Computed values

Within r2SCAN+rVV10, a ferroelectric o-phase (Pca21) ZrO₂ (001) layer between two grounded Nb (110) contacts (ferroelectric thickness 8 cation layers, mismatch strain applied to the bcc Nb metal, abrupt junctions, one domain, P referred to centrosymmetric cubic fluorite) (remark: this method missed its lab check; includes any change in the interface's bonding) is found to have a Δφ_Bn on switching P from pointing toward the electrode to pointing away from it of 0.31 eV, a change in electron Schottky barrier height on polarization reversal, scaled to a thick film (P away from minus toward the electrode) of 0.33 eV and an effective charge-screening length l_eff of 0.027 Å.

Within PBEsol on r2SCAN+rVV10 geometries, a short-circuited SrRuO₃/PbTiO₃/SrRuO₃ (001) capacitor with a tetragonal P4mm film and RuO₂-terminated electrodes (17 cation planes thick, ending in PbO, cubic perovskite SrRuO3 strained to fit the film, abrupt single-domain model, with Ba in place of all the outermost cations at its top interface, at the bottom electrode) (remark: the same calculation in r2SCAN+rVV10 missed its lab check; carriers spilled into the film in r2SCAN+rVV10, so barriers and fields reflect a pinned band edge, not the interface; sensitive to spin; a band edge is near the Fermi level in r2SCAN+rVV10, so carriers may spill into the film; includes any change in the interface's bonding) is found to have a Δφ_Bn on switching P from pointing toward the electrode to pointing away from it of 0.92 eV.

a shorted capacitor of polar (Pca21) Hf0.5Zr0.5O2 (001) between Si-ended CoSi2(001) electrodes (12 cation planes thick, ordered alloy, fluorite-type CoSi2 strained to fit the film, abrupt single-domain model, polarization counted from cubic fluorite) was studied in LDA on r2SCAN+rVV10 geometries (remark: the same calculation in r2SCAN+rVV10 missed its lab check; the electrode is strained by up to 5.1%; includes any change in the interface's bonding), where its Δφ_Bn on switching P from pointing toward the electrode to pointing away from it equals 0.00 eV.

a shorted capacitor of tetragonal (P4mm) PbTiO3 (001) between Pt(001) electrodes (16 cation planes thick, ending in TiO2 below and PbO above, fcc Pt strained to fit the film, abrupt single-domain model, at the bottom electrode) was studied in LDA on r2SCAN+rVV10 geometries (remark: the same calculation in r2SCAN+rVV10 missed its lab check; a band edge is near the Fermi level in r2SCAN+rVV10, so carriers may spill into the film; includes any change in the interface's bonding), where its Δφ_Bn on switching P from pointing toward the electrode to pointing away from it equals 0.84 eV.

a short-circuited WN(0001)/Al₀.₆₇Sc₀.₃₃N(0001)/WN(0001) capacitor with a wurtzite film and W-terminated electrodes (8 cation layers, cation-ordered alloy with the minority species in zigzag chains, NiAs-structured WN strained into lattice match with the film, sharp-interface monodomain model) was studied in PBEsol on r2SCAN+rVV10 geometries (remark: the same calculation in r2SCAN+rVV10 missed its lab check; includes any change in the interface's bonding), where its Δφ_Bn on switching P from pointing toward the electrode to pointing away from it equals -0.84 eV.

a capacitor at V = 0 (film: wurtzite AlN (0001), both electrodes: TaC (111) with Ta termination) (monodomain ferroelectric 8 cation layers thick, rocksalt-structured TaC strained to be commensurate with it, sharp interfaces) was studied in r2SCAN+rVV10 (remark: this method missed its lab check; includes any change in the interface's bonding), where its Δφ_Bn on switching P from pointing toward the electrode to pointing away from it equals 0.88 eV, its change in electron Schottky barrier height on polarization reversal, scaled to a thick film (P away from minus toward the electrode) equals 0.91 eV and its effective charge-screening length l_eff equals 0.030 Å.

a shorted capacitor of polar (Pca21) HfO2 (001) between Nb-ended NbN(111) electrodes (8 cation planes thick, rock-salt NbN strained to fit the film, abrupt single-domain model, polarization counted from cubic fluorite) was studied in PBEsol on r2SCAN+rVV10 geometries (remark: the same calculation in r2SCAN+rVV10 missed its lab check; includes any change in the interface's bonding), where its Δφ_Bn on switching P from pointing toward the electrode to pointing away from it equals -0.60 eV.

Within LDA on r2SCAN+rVV10 geometries, a ferroelectric o-phase (Pca21) Hf₀.₅Zr₀.₅O₂ (001) layer between two grounded Pt (111) contacts (8-cation-plane slab with ordered cations, fcc Pt epitaxially strained to the slab, atomically abrupt contacts, no domain walls, zero of polarization at cubic fluorite) (remark: the same calculation in r2SCAN+rVV10 missed its lab check; the electrode is strained by up to 5.7%; an electrode reconstructed; includes any change in the interface's bonding) is found to have a Δφ_Bn on switching P from pointing toward the electrode to pointing away from it of -0.11 eV.